DFT results

Formula & Symmetry & Case & Theory & Result \\
\hline
Sr$_6$PbSnO$_2$ & #123 & +1% uniaxial strain along [100] & LDA & energy relative to the unstrained cell 0.689 meV/atom; uniaxial stress, positive in tension 0.927 GPa \\
Ag$_2$NiGeTe$_4$ & #121 & - & PBEsol & volume 22.9 Å³/atom \\